Computed values

A vacancy of O in InGaZnO4 (space group P2/m) (Ga and Zn ordered in rows, charge +2, on the O site with 1 Ga at 1.94 Å and 3 In at 2.21 to 2.23 Å, atom: Ga with 4 O at 1.83 to 1.89 Å, 5.1 Å from the defect) was studied in HSE06 ΔSCF on r²SCAN geometries (remark: such values missed their lab check, which had only other elements), where its core-level Ga 2p binding-energy shift (relative to the perfect crystal) equals 0.88 eV.